Calculated properties

LDA predicts that Na3LiZn2S4 (space group Imm2) (remark: doubtful) has a reciprocal of the direction-averaged inverse hole effective mass of 1.087 m_e.
PBE gives ordered Mg0.4Cd0.4Hg0.2Se (space group P3m1, no. 156) an E_form of -0.78 eV/atom.
PBEsol gives a sheet of PbSnNF (+1.2% biaxial strain in its plane) (remark: doubtful) an E_vac − E_VBM of 4.97 eV.
PBE gives InGaN2 (space group Pmn21) (+2% biaxial strain in the (001) plane, other dimensions held) a ⟨dNN⟩ of 2.039 Å, a shortest Ga nearest-neighbour distance of 1.979 Å and a d_max from Ga to its first coordination shell of 2.059 Å.